Calculated properties

1. gallium arsenide [F-43m], Au on Ga's site at the As core of the 30° Shockley partial, Burgers vector 1/6⟨112⟩, line along ⟨110⟩, glide plane (111), core structure: glide set, with its core atoms paired along the line, one defect per 16.0 Å of line: r2SCAN meta-GGA (remark: this method missed its lab check in Si; includes the potential of a charged line, which depends on the cell) E_b to the dislocation (q = -1, E_b > 0 attractive) 1.07 eV
2. SiC [F-43m], interstitial O at the Si core of the Lomer edge dislocation, Burgers vector 1/2⟨110⟩, line along ⟨110⟩, glide plane (001), core structure: 5/7 ring, one defect per 12.3 Å of line: r2SCAN meta-GGA (remark: this method missed its lab check in Si; the crystal between the cell's cores is strongly sheared) dislocation binding energy for a Fermi level 0.34 eV above the valence band maximum, positive if attractive 4.59 eV, dislocation binding energy for a Fermi level 1.66 eV above the valence band maximum, positive if attractive 4.59 eV
3. silicon [Fd-3m], Ga on Si's site at the Frank partial of vacancy type, Burgers vector 1/3⟨111⟩, line along ⟨110⟩, fault plane (111), core structure: 5/7 ring, with every atom fourfold, one defect per 15.4 Å of line: r2SCAN meta-GGA (remark: this method missed its lab check) E_b to the dislocation (q = -1, E_b > 0 attractive) 0.48 eV
4. indium phosphide [F-43m], interstitial Be at the P core of the 30° Shockley partial, Burgers vector 1/6⟨112⟩, line along ⟨110⟩, glide plane (111), core structure: glide set, with its core atoms paired along the line, one defect per 16.7 Å of line: dielectric-dependent r²SCAN hybrid on r²SCAN geometries (remark: the same calculation in r2SCAN missed its lab check in Si) E_b to the dislocation (E_b > 0 attractive), E_F at midgap, q_core = 0, q_bulk = +2 1.79 eV